When a Ga atom (bonded to 4 O; 3.16 Å from the defect) at an O vacancy with one H 2.9 Å away (charge -1; as H on metal; the missing O was bonded to 1 In, 1 Ga and 2 Zn; the metals nearest to the vacant site are Ga at 1.7 Å, In at 1.9 Å, Zn at 2.2 Å, Zn at 2.3 Å and In at 3.6 Å) in non-crystalline In–Ga–Zn oxide with [In]:[Ga]:[Zn] = 3:2:1 is calculated with HSE06 on r²SCAN geometries (remark: such values missed their lab check; a learned potential made the glass; it may ionize in a larger cell; metals trap two of the electrons, and in HSE06 such forms are almost never as stable as charge +1), the C_Q (e²qQ/h) of ⁷¹Ga is 8.8 MHz.
We ran DFT-r2SCAN on a Ga atom (bonded to 4 O; 3.56 Å from the defect) at an O vacancy holding two H (charge 0; as two H on metals; the missing O was bonded to 2 In and 2 Ga; nearest metals Ga at 1.8 Å, In at 2.3 Å, Ga at 2.5 Å, In at 2.6 Å and Ga at 3.5 Å) in a-In-Ga-O (cation ratio In:Ga = 3:1) (remark: such values missed their lab check; a learned potential made the glass) and found that its C_Q (e²qQ/h) of ⁷¹Ga is 22.9 MHz and its EFG tensor asymmetry is 0.37.
When a Ga atom (bonded to 4 O; 2.88 Å from the defect) at an O vacancy (charge +2; the missing O was bonded to 2 In and 1 Ga; nearest metals In at 2.2 Å, In at 2.2 Å, Ga at 2.9 Å, In at 3.1 Å and Ga at 3.2 Å) in a-In-Ga-O (cation ratio In:Ga = 2:1) is calculated with LAK on r²SCAN geometries (remark: such values missed their lab check; a learned potential made the glass), the C_Q (e²qQ/h) of ⁷¹Ga is -13.7 MHz.
When a Ga atom (bonded to 4 O; 2.93 Å from the defect) at interstitial H (charge -1; as H on metal; nearest metals Zn at 1.8 Å, In at 2.0 Å, Zn at 2.6 Å, Ga at 2.8 Å and Ga at 2.9 Å) in amorphous In-Ga-Zn oxide (In:Ga:Zn = 1:3:2) is calculated with DFT-r2SCAN (remark: such values missed their lab check; a learned potential made the glass; usually not the lowest form at this charge), the C_Q (e²qQ/h) of ⁷¹Ga is 11.9 MHz and the EFG tensor asymmetry is 0.56.
When a Ga atom (with a share of the trapped electrons; neighbours O at 1.85, 1.87 and 1.97 Å; nearest metal Ga at 2.42 Å; 1.68 Å from the defect) at an O vacancy holding one H (charge -1; as H on metal; the missing O was bonded to 3 Ga; nearest metals Ga at 1.6 Å, Ga at 1.7 Å, Ga at 2.1 Å, Ga at 3.4 Å and Ga at 3.5 Å) in amorphous In-Ga-Zn oxide (In:Ga:Zn = 1:4:1) is calculated with LAK on r²SCAN geometries (remark: such values missed their lab check; a learned potential made the glass; metals trap two of the electrons, and in HSE06 such forms are almost never as stable as charge +1; the sign means little, as η is near 1), the C_Q (e²qQ/h) of ⁷¹Ga is -22.7 MHz and the EFG tensor asymmetry is 0.85.
We ran DFT-r2SCAN on a Ga atom (bonded to 4 O and 1 H; to 4 O without the defect; 1.87 Å from the defect) at interstitial H (charge -1; as H on metal; nearest metals Ga at 1.7 Å, Ga at 1.9 Å, Ga at 2.7 Å, Ga at 3.3 Å and Ga at 3.4 Å) in amorphous Ga-Zn oxide (Ga:Zn = 5:1) (remark: such values missed their lab check; a learned potential made the glass; usually not the lowest form at this charge) and found that its C_Q (e²qQ/h) of ⁷¹Ga is 15.2 MHz and its EFG tensor asymmetry is 0.64.
We ran r²SCAN with semicore states on a Ga atom (bonded to 4 O at 1.83 to 1.88 Å) in amorphous In-Ga oxide (In:Ga = 1:2) (defect-free, quenched sample 8) (remark: such values missed their lab check; a learned potential made the glass) and found that its C_Q (e²qQ/h) of ⁷¹Ga is -13.5 MHz.
When a Ga atom (neighbours O at 1.82, 1.84 and 1.88 Å; H at 1.58 Å; nearest metal Ga at 3.03 Å; 1.58 Å from the defect) at an O vacancy holding one H (charge +1; as H on metal; the missing O was bonded to 3 Ga; nearest metals Ga at 1.7 Å, Ga at 1.9 Å, Ga at 2.3 Å, Ga at 3.0 Å and Ga at 3.7 Å) in Ga2O3 in the amorphous phase is calculated with LAK on r²SCAN geometries (remark: such values missed their lab check; a learned potential made the glass), the C_Q (e²qQ/h) of ⁷¹Ga is -11.4 MHz and the EFG tensor asymmetry is 0.69.
We ran HSE06 on r²SCAN geometries on a Ga atom (with a share of the trapped electrons; neighbours O at 1.85, 1.87 and 1.90 Å; nearest metal In at 2.79 Å; 1.66 Å from the defect) at an O vacancy with one H 3.7 Å away (charge -1; as H on metal; the missing O was bonded to 4 In; the metals nearest to the vacant site are Ga at 1.7 Å, In at 1.7 Å, In at 1.8 Å, In at 3.2 Å and Zn at 3.6 Å) in non-crystalline In–Ga–Zn oxide with [In]:[Ga]:[Zn] = 4:1:1 (remark: such values missed their lab check; a learned potential made the glass; it may ionize in a larger cell; metals trap two of the electrons, and in HSE06 such forms are almost never as stable as charge +1; the sign means little, as η is near 1) and found that its C_Q (e²qQ/h) of ⁷¹Ga is 10.1 MHz and its EFG tensor asymmetry is 0.91.
When a Ga atom (bonded to 4 O; 3.64 Å from the defect) at interstitial H (charge +1; as a hydroxyl; nearest metals Ga at 2.4 Å, Zn at 2.5 Å, Ga at 2.6 Å, Ga at 3.0 Å and Ga at 3.1 Å) in a-Ga-Zn-O (cation ratio Ga:Zn = 2:1) is calculated with DFT-r2SCAN (remark: such values missed their lab check; a learned potential made the glass), the C_Q (e²qQ/h) of ⁷¹Ga is 7.6 MHz and the EFG tensor asymmetry is 0.56.
We ran HSE06 on r²SCAN geometries on a Ga atom (bonded to 4 O; 3.96 Å from the defect) at an O vacancy (charge 0; the missing O was bonded to 1 Ga and 2 Zn; nearest metals Ga at 1.5 Å, Zn at 1.5 Å, Zn at 2.1 Å, Ga at 3.2 Å and Zn at 3.4 Å) in a-Ga-Zn-O (cation ratio Ga:Zn = 1:2) (remark: such values missed their lab check; a learned potential made the glass) and found that its C_Q (e²qQ/h) of ⁷¹Ga is -11.8 MHz.
We ran LAK on r²SCAN geometries on a Ga atom (bonded to 4 O at 1.85 to 1.90 Å) (the lower in coupling of 2 such) in amorphous In-Ga oxide (In:Ga = 1:1) (defect-free, quenched sample 7) (remark: such values missed their lab check; a learned potential made the glass) and found that its C_Q (e²qQ/h) of ⁷¹Ga is 12.7 MHz.
When a Ga atom (neighbours O at 1.81, 1.82, 1.86 and 1.92 Å; nearest metal Ga at 2.76 Å; 2.17 Å from the defect) at an O vacancy (charge +2; the missing O was bonded to 1 In and 2 Ga; nearest metals Ga at 2.2 Å, In at 2.3 Å, Ga at 2.7 Å, Ga at 2.9 Å and Ga at 3.3 Å) in a-In-Ga-O (cation ratio In:Ga = 1:5) is calculated with LAK on r²SCAN geometries (remark: such values missed their lab check; a learned potential made the glass; the sign means little, as η is near 1), the C_Q (e²qQ/h) of ⁷¹Ga is 21.4 MHz and the EFG tensor asymmetry is 0.98.
When a Ga atom (bonded to 4 O; 2.62 Å from the defect) at interstitial H (charge +1; as a hydroxyl; nearest metals Ga at 2.4 Å, Zn at 2.4 Å, Zn at 2.5 Å, Ga at 2.6 Å and Zn at 2.7 Å) in a-Ga-Zn-O (cation ratio Ga:Zn = 1:5) is calculated with HSE06 on r²SCAN geometries (remark: such values missed their lab check; a learned potential made the glass), the C_Q (e²qQ/h) of ⁷¹Ga is 10.3 MHz.
When a Ga atom (bonded to 4 O at 1.81 to 1.90 Å) in amorphous In-Ga-Zn oxide (In:Ga:Zn = 1:3:6) (defect-free, quenched sample 7) is calculated with r²SCAN with semicore states (remark: such values missed their lab check; a learned potential made the glass; the sign means little, as η is near 1), the C_Q (e²qQ/h) of ⁷¹Ga is -13.2 MHz.
We ran DFT-r2SCAN on a Ga atom (with a share of the trapped electrons; neighbours O at 1.86, 1.88 and 1.89 Å; nearest metal Zn at 2.59 Å; 1.56 Å from the defect) at an O vacancy with one H 2.4 Å away (charge -1; as H on metal; the missing O was bonded to 1 Ga and 2 Zn; the metals nearest to the vacant site are Zn at 1.5 Å, Ga at 1.6 Å, Zn at 1.6 Å, Zn at 3.5 Å and Ga at 3.6 Å) in low-density a-InGaZnO4 model with ρ = 5.24 g·cm⁻³ (remark: such values missed their lab check; a learned potential made the glass; metals trap two of the electrons, and in HSE06 such forms are almost never as stable as charge +1) and found that its C_Q (e²qQ/h) of ⁷¹Ga is -8.6 MHz and its EFG tensor asymmetry is 0.88.
We ran LAK on r²SCAN geometries on a Ga atom (bonded to 4 O at 1.82 to 1.85 Å) (the lower in coupling of 2 such) in non-crystalline In–Ga–Zn oxide with [In]:[Ga]:[Zn] = 1:2:1 (quenched, defect-free, sample ID 6) (remark: such values missed their lab check; a learned potential made the glass) and found that its C_Q (e²qQ/h) of ⁷¹Ga is 11.0 MHz.
When a Ga atom (bonded to 4 O; 3.26 Å from the defect) at an O vacancy holding one H (charge -1; as H on metal; the missing O was bonded to 1 Ga and 2 Zn; nearest metals Zn at 1.6 Å, Ga at 1.7 Å, Zn at 2.1 Å, Zn at 3.2 Å and Ga at 3.3 Å) in non-crystalline In–Ga–Zn oxide with [In]:[Ga]:[Zn] = 1:1:2 is calculated with DFT-r2SCAN (remark: such values missed their lab check; a learned potential made the glass; it may ionize in a larger cell; metals trap two of the electrons, and in HSE06 such forms are almost never as stable as charge +1; the sign means little, as η is near 1), the C_Q (e²qQ/h) of ⁷¹Ga is 7.8 MHz and the EFG tensor asymmetry is 0.91.
When a Ga atom (neighbours O at 1.80, 1.87, 1.87 and 1.88 Å; nearest metal In at 3.09 Å; 2.67 Å from the defect) at interstitial H (charge +1; as a hydroxyl; nearest metals In at 2.6 Å, Ga at 2.7 Å, In at 2.7 Å, In at 3.3 Å and In at 3.4 Å) in non-crystalline In–Ga–Zn oxide with [In]:[Ga]:[Zn] = 10:1:1 is calculated with DFT-r2SCAN (remark: such values missed their lab check; a learned potential made the glass; includes a lasting rearrangement of the glass), the C_Q (e²qQ/h) of ⁷¹Ga is 23.6 MHz and the EFG tensor asymmetry is 0.82.
We ran LAK on r²SCAN geometries on a Ga atom (bonded to 4 O; 3.80 Å from the defect) at an O vacancy holding two H (charge +2; as one H on metal and a hydroxyl; the missing O was bonded to 4 Zn; nearest metals Zn at 1.9 Å, Zn at 1.9 Å, Zn at 2.0 Å, Zn at 2.0 Å and Ga at 3.6 Å) in non-crystalline In–Ga–Zn oxide with [In]:[Ga]:[Zn] = 5:1:6 (remark: such values missed their lab check; a learned potential made the glass) and found that its C_Q (e²qQ/h) of ⁷¹Ga is -10.1 MHz.
When a Ga atom (bonded to 4 O; 3.71 Å from the defect) at an O vacancy (charge +2; the missing O was bonded to 1 In, 1 Ga and 1 Zn; nearest metals Zn at 2.3 Å, In at 2.4 Å, Ga at 2.6 Å, In at 3.0 Å and In at 3.2 Å) in non-crystalline In–Ga–Zn oxide with [In]:[Ga]:[Zn] = 2:3:1 is calculated with HSE06 on r²SCAN geometries (remark: such values missed their lab check; a learned potential made the glass; includes a lasting rearrangement of the glass), the C_Q (e²qQ/h) of ⁷¹Ga is -11.5 MHz.
When a Ga atom (bonded to 4 O; 1.38 Å from the defect) at an O vacancy (charge +2; the missing O was bonded to 2 Ga and 1 Zn; nearest metals Ga at 1.4 Å, Zn at 2.2 Å, Ga at 2.5 Å, Zn at 2.7 Å and Zn at 2.8 Å) in non-crystalline In–Ga–Zn oxide with [In]:[Ga]:[Zn] = 2:1:3 is calculated with HSE06 on r²SCAN geometries (remark: such values missed their lab check; a learned potential made the glass; includes a lasting rearrangement of the glass), the C_Q (e²qQ/h) of ⁷¹Ga is 10.3 MHz.
When a Ga atom (bonded to 6 O; to 5 O without the defect; 2.45 Å from the defect) at interstitial H (charge +1; as a hydroxyl; nearest metals Ga at 2.4 Å, In at 2.6 Å, In at 2.7 Å, Zn at 2.8 Å and In at 3.0 Å) in amorphous In-Ga-Zn oxide (In:Ga:Zn = 3:1:1) is calculated with HSE06 on r²SCAN geometries (remark: such values missed their lab check; a learned potential made the glass), the C_Q (e²qQ/h) of ⁷¹Ga is -19.9 MHz.
When a Ga atom (bonded to 5 O; 2.64 Å from the defect) at an O vacancy holding one H (charge -1; as H on metal; the missing O was bonded to 2 Ga and 1 Zn; nearest metals Ga at 1.2 Å, Ga at 1.7 Å, Zn at 2.7 Å, Ga at 3.5 Å and Zn at 3.6 Å) in a-Ga-Zn-O (cation ratio Ga:Zn = 1:1) is calculated with HSE06 on r²SCAN geometries (remark: such values missed their lab check; a learned potential made the glass; metals trap two of the electrons), the C_Q (e²qQ/h) of ⁷¹Ga is -23.2 MHz.